Compound; Symmetry; Case; Method; Remark; Result
A-type La2O3; -; Bi-for-La substitution (BiLa), net spin 0 μB at charge +2 and 1 μB at charge +1; DFT-r2SCAN; "one charge is never the lowest (negative U); the host also self-traps holes; such energies were too low in their lab check"; vertical photoionization energy for hole emission from charge state +2 2.46 eV
monoclinic HfO2; #14; Ti-for-Hf substitution next to a S-for-O substitution (TiHf–SO), charge -2, spin 1, on the O site with 3 Hf at a mean 2.08 Å, about C1 symmetry, nucleus: O with 3 Hf at 2.10 to 2.15 Å and 1 Ti at 2.22 Å, 2.22 Å from the atom with the most spin; DFT-HSE06; -; "¹⁷O principal hyperfine coupling constant (smallest in magnitude) 0.81 MHz; intermediate-magnitude principal value of the ¹⁷O hyperfine tensor -1.08 MHz; ¹⁷O principal hyperfine coupling constant (largest in magnitude) 3.37 MHz; core-polarization contribution to the ¹⁷O isotropic hyperfine coupling constant 0.73 MHz"